Relaxed structures from a DFT study of Ti on B's site at the perfect screw dislocation in BN (F-43m)

They can include metastable forms and reference structures, such as a clean host or a free molecule. Learned potentials proposed many of the starting structures, and made any amorphous part.

The defect in the perfect supercell (B287N288Ti, net moment 1 μB), relaxed in r2SCAN:
576
Lattice="13.2641 -12.5055 0 13.2641 12.5055 0 0 0 10.2107" pbc="T T T"
N 13.264 -10.941 0.001
B 14.736 -10.423 0.001
N 10.316 -8.851 0.001
N 14.732 -8.861 0.001
B 11.788 -8.334 0.001
B 16.203 -8.344 0.001
N 7.368 -6.769 0
N 11.786 -6.772 0
N 16.195 -6.781 0.003
B 13.257 -6.253 0.001
B 17.66 -6.264 0.006
B 8.841 -6.249 0
N 8.841 -4.688 0
N 13.255 -4.69 0.001
N 17.625 -4.692 0.025
B 5.897 -4.166 0
B 10.314 -4.168 0
B 14.724 -4.169 0.003
B 19.082 -4.184 0.013
N 5.896 -2.604 0
N 10.315 -2.606 0
N 14.732 -2.606 0.001
N 23.58 -2.604 0.004
B 2.95 -2.083 0
B 7.369 -2.084 0
B 11.789 -2.086 0
B 16.205 -2.083 0.002
B 20.621 -2.006 0.013
N 2.949 -0.521 0
N 7.37 -0.522 0
N 11.791 -0.525 0
N 16.208 -0.519 0
N 20.614 -0.463 0.025
N 25.058 -0.517 0.001
B 0.002 0.001 0.001
B 4.422 -0.001 0
B 8.844 -0.003 0
B 13.264 -0.003 0
B 17.681 0.005 0.002
B 22.108 0.028 0.006
N 4.42 1.56 0
N 8.844 1.559 0
N 13.266 1.56 0
N 17.683 1.569 0.001
N 22.107 1.581 0.003
B 5.895 2.08 0.001
B 10.32 2.076 0
B 14.739 2.083 0
B 19.155 2.098 0.003
B 23.582 2.095 0.001
N 5.893 3.641 0.001
N 10.323 3.635 0.001
N 14.741 3.646 0
N 19.157 3.657 0.001
B 7.369 4.163 0.001
B 11.797 4.161 0.001
B 16.214 4.17 0
B 20.632 4.176 0.001
N 7.368 5.731 0.004
N 11.801 5.724 0.003
N 16.215 5.733 0
B 8.88 6.209 0.049
B 13.273 6.25 0.001
B 17.688 6.256 0
N 13.277 7.814 0.001
N 17.689 7.818 0
B 10.37 8.316 0.049
B 14.746 8.337 0
N 14.742 9.9 0
B 11.795 10.422 0.001
N 8.99 7.711 0.213
B 12.526 -10.42 1.277
N 12.524 -8.857 1.277
N 16.945 -8.86 1.277
B 9.578 -8.332 1.277
B 13.996 -8.338 1.277
N 9.577 -6.771 1.277
N 13.993 -6.776 1.278
N 18.416 -6.777 1.277
B 11.05 -6.251 1.277
B 15.462 -6.255 1.28
B 6.632 -6.248 1.276
N 6.633 -4.687 1.276
N 11.049 -4.689 1.277
N 15.453 -4.691 1.285
N 19.894 -4.695 1.273
B 8.105 -4.167 1.276
B 12.521 -4.169 1.277
B 16.918 -4.17 1.288
B 21.395 -4.186 1.323
N 3.688 -2.604 1.276
N 8.106 -2.605 1.276
N 12.524 -2.607 1.276
N 16.939 -2.603 1.28
N 21.374 -2.601 1.273
B 5.16 -2.083 1.276
B 9.579 -2.085 1.276
B 13.997 -2.085 1.277
B 18.415 -2.079 1.279
B 22.846 -2.081 1.277
N 0.74 -0.52 1.277
N 5.159 -0.522 1.276
N 9.58 -0.524 1.276
N 14 -0.523 1.276
N 18.416 -0.513 1.28
N 22.843 -0.514 1.277
B 2.212 0 1.277
B 6.633 -0.002 1.276
B 11.055 -0.005 1.276
B 15.473 0 1.277
B 19.886 0.029 1.288
B 24.319 0.003 1.277
N 2.21 1.563 1.277
N 6.633 1.56 1.277
N 11.057 1.555 1.276
N 15.475 1.563 1.276
N 19.889 1.584 1.285
N 24.317 1.567 1.277
B 3.684 2.083 1.277
B 8.107 2.078 1.277
B 12.53 2.078 1.276
B 16.947 2.087 1.277
B 21.367 2.097 1.28
N 8.109 3.639 1.278
N 12.533 3.641 1.277
N 16.949 3.65 1.276
N 21.368 3.656 1.278
B 9.593 4.142 1.29
B 5.156 4.165 1.277
B 14.006 4.166 1.276
B 18.422 4.175 1.277
N 9.605 5.681 1.305
N 14.009 5.729 1.277
N 18.423 5.736 1.276
B 6.63 6.249 1.277
B 11.077 6.236 1.29
B 15.481 6.253 1.276
N 11.109 7.809 1.305
N 15.483 7.816 1.276
B 12.557 8.334 1.29
B 16.954 8.339 1.276
N 12.536 9.901 1.278
B 14.007 10.423 1.277
N 13.264 -10.942 2.553
B 14.737 -10.421 2.553
N 10.314 -8.856 2.553
N 14.735 -8.859 2.553
B 11.787 -8.336 2.553
B 16.209 -8.338 2.553
N 7.368 -6.769 2.553
N 11.786 -6.774 2.553
N 16.206 -6.775 2.553
B 13.257 -6.253 2.554
B 17.681 -6.254 2.554
B 8.841 -6.25 2.553
N 8.841 -4.688 2.553
N 13.255 -4.69 2.555
N 17.677 -4.69 2.555
B 5.897 -4.166 2.552
B 10.313 -4.168 2.553
B 14.725 -4.169 2.556
B 19.155 -4.169 2.553
N 5.897 -2.604 2.553
N 10.315 -2.607 2.553
N 14.732 -2.605 2.554
N 19.157 -2.604 2.552
N 23.586 -2.606 2.554
B 2.952 -2.083 2.553
B 7.37 -2.084 2.553
B 11.788 -2.087 2.553
B 16.206 -2.082 2.554
B 20.631 -2.08 2.553
N 2.95 -0.52 2.553
N 7.37 -0.523 2.553
N 11.791 -0.526 2.552
N 16.207 -0.519 2.554
N 20.63 -0.514 2.555
N 25.056 -0.52 2.553
B 0.002 0.001 2.553
B 4.423 0 2.553
B 8.844 -0.004 2.553
B 13.264 -0.003 2.552
B 17.68 0.004 2.554
B 22.105 0.005 2.554
N 4.422 1.563 2.553
N 8.845 1.557 2.553
N 13.266 1.559 2.552
N 17.683 1.568 2.554
N 22.105 1.569 2.553
B 5.896 2.082 2.553
B 10.322 2.071 2.555
B 14.739 2.083 2.552
B 19.155 2.096 2.556
B 23.579 2.087 2.553
N 5.895 3.645 2.553
N 10.328 3.626 2.559
N 14.742 3.646 2.552
N 19.157 3.657 2.555
B 7.371 4.163 2.553
B 11.801 4.156 2.556
B 16.214 4.17 2.552
B 20.631 4.175 2.554
N 7.372 5.727 2.554
N 11.808 5.72 2.559
N 16.217 5.733 2.552
B 8.853 6.236 2.564
B 13.28 6.248 2.556
B 17.688 6.257 2.552
N 8.851 7.81 2.587
N 13.288 7.814 2.559
N 17.69 7.819 2.552
B 10.336 8.333 2.564
B 14.753 8.337 2.555
N 14.745 9.901 2.553
B 11.796 10.421 2.553
B 12.526 -10.421 3.829
N 12.525 -8.858 3.829
N 16.947 -8.859 3.829
B 9.577 -8.334 3.829
B 13.998 -8.337 3.829
N 9.577 -6.772 3.829
N 13.996 -6.774 3.829
N 18.42 -6.775 3.829
B 11.049 -6.252 3.829
B 15.469 -6.253 3.829
B 6.632 -6.248 3.829
N 6.633 -4.687 3.829
N 11.048 -4.69 3.829
N 15.467 -4.69 3.829
N 19.894 -4.691 3.829
B 8.105 -4.167 3.829
B 12.519 -4.169 3.829
B 16.942 -4.169 3.829
B 21.375 -4.173 3.829
N 3.689 -2.604 3.829
N 8.106 -2.605 3.829
N 12.523 -2.607 3.829
N 16.944 -2.604 3.829
N 21.37 -2.603 3.829
B 5.161 -2.083 3.829
B 9.579 -2.086 3.829
B 13.996 -2.085 3.829
B 18.419 -2.082 3.829
B 22.845 -2.084 3.829
N 0.739 -0.52 3.829
N 5.16 -0.521 3.829
N 9.58 -0.525 3.829
N 13.999 -0.522 3.829
N 18.419 -0.518 3.829
N 22.843 -0.519 3.829
B 2.212 0.001 3.829
B 6.633 -0.001 3.829
B 11.055 -0.007 3.829
B 15.472 0.001 3.829
B 19.893 0.005 3.829
B 24.318 0.001 3.829
N 2.211 1.563 3.829
N 6.633 1.561 3.829
N 11.059 1.55 3.829
N 15.474 1.564 3.829
N 19.893 1.57 3.829
N 24.316 1.565 3.829
B 3.684 2.084 3.829
B 8.108 2.079 3.829
B 12.532 2.076 3.829
B 16.947 2.087 3.829
B 21.367 2.09 3.829
N 8.11 3.641 3.829
N 12.537 3.638 3.829
N 16.949 3.651 3.829
N 21.368 3.652 3.829
B 5.158 4.167 3.829
B 9.588 4.152 3.829
B 14.009 4.164 3.829
B 18.421 4.176 3.829
N 9.592 5.716 3.829
N 14.014 5.727 3.829
N 18.423 5.737 3.829
B 11.068 6.243 3.829
B 6.632 6.25 3.829
B 15.484 6.253 3.829
N 11.072 7.81 3.829
N 15.489 7.816 3.829
B 12.546 8.335 3.829
B 16.956 8.339 3.829
N 12.534 9.899 3.829
B 14.007 10.422 3.829
N 13.264 -10.942 5.105
B 14.737 -10.421 5.105
N 10.314 -8.856 5.105
N 14.735 -8.859 5.105
B 11.787 -8.336 5.105
B 16.209 -8.338 5.105
N 7.368 -6.769 5.105
N 11.786 -6.774 5.105
N 16.206 -6.775 5.105
B 13.257 -6.253 5.104
B 17.68 -6.254 5.104
B 8.841 -6.25 5.105
N 8.841 -4.688 5.105
N 13.255 -4.69 5.103
N 17.677 -4.69 5.103
B 5.897 -4.166 5.105
B 10.313 -4.168 5.105
B 14.725 -4.169 5.102
B 19.155 -4.169 5.105
N 5.897 -2.604 5.105
N 10.315 -2.607 5.105
N 14.732 -2.605 5.104
N 19.157 -2.604 5.106
N 23.586 -2.606 5.104
B 2.952 -2.083 5.105
B 7.37 -2.084 5.105
B 11.788 -2.087 5.105
B 16.206 -2.082 5.104
B 20.631 -2.08 5.105
N 2.95 -0.52 5.105
N 7.37 -0.523 5.105
N 11.791 -0.526 5.106
N 16.207 -0.519 5.104
N 20.63 -0.514 5.103
N 25.056 -0.52 5.105
B 0.002 0.001 5.105
B 4.423 0 5.105
B 8.844 -0.004 5.105
B 13.264 -0.003 5.105
B 17.68 0.004 5.104
B 22.105 0.005 5.104
N 4.422 1.563 5.105
N 8.845 1.557 5.105
N 13.266 1.559 5.106
N 17.683 1.568 5.104
N 22.105 1.569 5.104
B 5.896 2.082 5.105
B 10.322 2.071 5.103
B 14.739 2.083 5.105
B 19.155 2.096 5.102
B 23.579 2.087 5.105
N 5.895 3.645 5.105
N 10.328 3.626 5.099
N 14.742 3.646 5.106
N 19.157 3.657 5.103
B 7.371 4.163 5.105
B 11.801 4.156 5.102
B 16.214 4.17 5.105
B 20.631 4.175 5.104
N 7.372 5.727 5.104
N 11.808 5.72 5.099
N 16.217 5.733 5.106
B 8.853 6.236 5.093
B 13.28 6.248 5.102
B 17.688 6.257 5.105
N 8.851 7.81 5.071
N 13.288 7.814 5.099
N 17.69 7.819 5.106
B 10.336 8.333 5.093
B 14.753 8.337 5.102
N 14.745 9.901 5.105
B 11.796 10.421 5.105
B 21.395 -4.186 6.335
B 12.526 -10.42 6.381
N 12.524 -8.857 6.381
N 16.945 -8.86 6.381
B 9.578 -8.332 6.381
B 13.996 -8.338 6.381
N 9.577 -6.771 6.381
N 13.993 -6.776 6.38
N 18.416 -6.777 6.381
B 11.05 -6.251 6.381
B 15.462 -6.255 6.378
B 6.632 -6.248 6.381
N 6.633 -4.687 6.382
N 11.049 -4.689 6.381
N 15.453 -4.691 6.373
N 19.894 -4.695 6.385
B 8.105 -4.167 6.382
B 12.521 -4.169 6.38
B 16.918 -4.17 6.37
N 3.688 -2.604 6.382
N 8.106 -2.605 6.382
N 12.524 -2.607 6.381
N 16.939 -2.603 6.378
N 21.374 -2.601 6.385
B 5.16 -2.083 6.382
B 9.579 -2.085 6.382
B 13.997 -2.085 6.381
B 18.415 -2.079 6.379
B 22.846 -2.081 6.381
N 0.74 -0.52 6.381
N 5.159 -0.522 6.381
N 9.58 -0.524 6.382
N 14 -0.523 6.382
N 18.416 -0.513 6.378
N 22.843 -0.514 6.381
B 2.212 0 6.381
B 6.633 -0.002 6.381
B 11.055 -0.005 6.382
B 15.473 0 6.381
B 19.886 0.029 6.37
B 24.319 0.003 6.381
N 2.21 1.563 6.381
N 6.633 1.56 6.381
N 11.057 1.555 6.382
N 15.475 1.563 6.382
N 19.889 1.584 6.373
N 24.317 1.567 6.381
B 3.684 2.083 6.381
B 8.107 2.078 6.381
B 12.53 2.078 6.382
B 16.947 2.087 6.381
B 21.367 2.097 6.378
N 8.109 3.639 6.38
N 12.533 3.641 6.381
N 16.949 3.65 6.381
N 21.368 3.656 6.38
B 9.593 4.142 6.368
B 5.156 4.165 6.381
B 14.006 4.165 6.382
B 18.422 4.175 6.381
N 9.605 5.681 6.352
N 14.009 5.729 6.381
N 18.423 5.736 6.381
B 6.63 6.249 6.381
B 11.077 6.236 6.368
B 15.481 6.253 6.382
N 11.11 7.809 6.352
N 15.483 7.816 6.382
B 12.557 8.334 6.368
B 16.954 8.339 6.382
N 12.536 9.901 6.38
B 14.007 10.423 6.381
N 8.991 7.711 7.444
N 17.625 -4.692 7.633
B 19.082 -4.184 7.645
B 20.621 -2.006 7.645
N 20.614 -0.463 7.632
B 8.88 6.208 7.609
B 10.37 8.316 7.608
N 13.264 -10.941 7.657
B 14.736 -10.423 7.657
N 10.316 -8.851 7.657
N 14.732 -8.861 7.657
B 11.788 -8.334 7.657
B 16.203 -8.344 7.657
N 7.368 -6.769 7.658
N 11.786 -6.772 7.657
N 16.195 -6.781 7.655
B 13.257 -6.253 7.657
B 17.66 -6.264 7.652
B 8.841 -6.249 7.658
N 8.841 -4.688 7.658
N 13.255 -4.69 7.657
B 5.897 -4.166 7.658
B 10.314 -4.168 7.658
B 14.724 -4.169 7.655
N 5.896 -2.604 7.658
N 10.315 -2.606 7.658
N 14.732 -2.606 7.657
N 19.148 -2.598 7.659
N 23.58 -2.604 7.654
B 2.95 -2.083 7.658
B 7.37 -2.084 7.658
B 11.789 -2.086 7.658
B 16.205 -2.083 7.656
N 2.949 -0.521 7.658
N 7.37 -0.522 7.658
N 11.791 -0.525 7.658
N 16.208 -0.519 7.657
N 25.058 -0.517 7.657
B 0.002 0.001 7.657
B 4.422 -0.001 7.658
B 8.844 -0.003 7.658
B 13.264 -0.003 7.658
B 17.681 0.005 7.656
B 22.108 0.028 7.652
N 4.42 1.56 7.658
N 8.844 1.559 7.658
N 13.266 1.56 7.658
N 17.683 1.569 7.657
N 22.107 1.581 7.655
B 5.895 2.08 7.657
B 10.32 2.076 7.658
B 14.739 2.083 7.658
B 19.155 2.098 7.655
B 23.582 2.095 7.657
N 5.893 3.641 7.657
N 10.323 3.635 7.657
N 14.741 3.646 7.658
N 19.157 3.657 7.657
B 7.369 4.163 7.657
B 11.797 4.161 7.657
B 16.214 4.17 7.658
B 20.632 4.176 7.657
N 7.368 5.731 7.654
N 11.801 5.724 7.655
N 16.216 5.733 7.658
B 13.274 6.25 7.657
B 17.688 6.256 7.658
N 13.278 7.814 7.657
N 17.689 7.818 7.658
B 14.746 8.337 7.658
N 14.742 9.9 7.658
B 11.795 10.423 7.657
B 12.529 -10.415 8.934
N 12.526 -8.854 8.934
N 16.936 -8.872 8.934
B 9.578 -8.331 8.934
B 13.996 -8.337 8.934
N 9.578 -6.77 8.934
N 13.993 -6.775 8.934
N 18.384 -6.814 8.934
B 11.05 -6.251 8.934
B 15.461 -6.256 8.934
B 19.838 -6.284 8.934
B 6.632 -6.248 8.934
N 19.616 -4.773 8.934
N 6.633 -4.687 8.934
N 11.049 -4.689 8.934
N 15.454 -4.691 8.934
B 8.105 -4.167 8.934
B 12.521 -4.169 8.934
B 16.916 -4.169 8.934
Ti 21.361 -4.162 8.934
N 3.687 -2.604 8.934
N 8.106 -2.605 8.934
N 12.524 -2.607 8.934
N 16.938 -2.604 8.934
N 21.355 -2.313 8.934
B 5.16 -2.083 8.934
B 9.579 -2.085 8.934
B 13.997 -2.085 8.934
B 18.413 -2.078 8.934
B 22.853 -2.019 8.934
N 0.738 -0.522 8.934
N 5.159 -0.522 8.934
N 9.58 -0.524 8.934
N 14 -0.523 8.934
N 18.417 -0.512 8.934
N 22.868 -0.472 8.934
B 2.211 -0.002 8.934
B 6.633 -0.001 8.934
B 11.055 -0.004 8.934
B 15.473 0 8.934
B 19.885 0.031 8.934
B 24.329 0.023 8.934
N 2.208 1.559 8.934
N 6.633 1.561 8.934
N 11.056 1.556 8.934
N 15.475 1.563 8.934
N 19.89 1.583 8.934
N 24.324 1.579 8.934
B 3.679 2.077 8.934
B 8.107 2.08 8.934
B 12.53 2.08 8.934
B 16.948 2.088 8.934
B 21.368 2.099 8.934
N 8.108 3.644 8.934
N 12.532 3.642 8.934
N 16.949 3.65 8.934
N 21.368 3.657 8.934
B 5.141 4.149 8.934
B 9.586 4.158 8.934
B 14.005 4.166 8.934
B 18.422 4.175 8.934
N 9.593 5.721 8.934
N 14.008 5.73 8.934
N 18.423 5.736 8.934
B 11.065 6.244 8.934
B 15.48 6.253 8.934
N 11.068 7.807 8.934
N 15.482 7.816 8.934
B 12.539 8.334 8.934
B 16.953 8.339 8.934
N 12.53 9.899 8.934
B 14.004 10.421 8.934
N 19.148 -2.598 10.209
